With PBEsol with ACBN0's U's, we obtain for cubic Mg6MnO8 (Fm-3m) an average p-shell U value of the most electronegative anion from the ACBN0 functional of 9.1 eV.
With PBEsol with ACBN0's U's, we obtain for orthorhombic BaHo2NiO5 (Immm) (remark: 4f levels left out) an average p-shell U value of the most electronegative anion from the ACBN0 functional of 6.3 eV.